DFT results

AlCrGa2Rh4 (P4/mmm) was studied in SevenNet-l3i5 (machine-learned potential), where its maximum zone-centre vibrational frequency of the computational cell equals 307.3 1/cm.

Within MACE-MPA-0 (machine-learned potential), FeInIr2 (Pm-3m) is found to have a maximum zone-centre vibrational frequency of the computational cell of 226.1 1/cm and an energy per atom referenced to the Fm-3m atomic arrangement of -32.43 meV/atom.